First-principles data

PET-OMat-S (machine-learned potential) predicts that Cu2ZnZrS2Te2 in Fmm2, no. 42 (at 4 GPa) (remark: without LO-TO splitting) has an ω_max(Γ) of 405 cm-1.

WC gives TaGa2Al in I4/mmm, no. 139 a mean atomic volume of 15.6 Å^3/atom.

DFT (PBEsol) predicts that Pd2AuSbSn in P3m1, no. 156 (remark: without LO-TO splitting) has an ω_max(Γ) of 195 cm-1.

MS-B86bl gives Nb3TiRh2 in P4mm, no. 99 a mean atomic volume of 16.3 Å^3/atom.

HISS+SOC gives AlZr3 in P-6m2, no. 187 (on the lattice of MgZr3) a D(E) averaged from about 0.2 eV below to about 0.2 eV above EF of 0.697 states/eV per atom and a mean magnitude of the group velocity on the Fermi surface of 3.823 10⁵ m/s.

DFT (r2SCAN) gives Sb2OSeS in P1, no. 1 (remark: doubtful: the cells may differ in a second way, such as a distortion that only some of them made, so their differences needn't come from the stated change) a mean atomic volume of 24.2 Å^3/atom.

PET-MAD-S 1.6+D3(BJ) (machine-learned potential) gives SrN3I in P2_1/m, no. 11 (remark: without LO-TO splitting) an ω_max(Γ) of 2136 cm-1.

DFT (PBEsol) gives KNaO6At2 in R3, no. 146 a formation enthalpy of -1.02 eV per atom.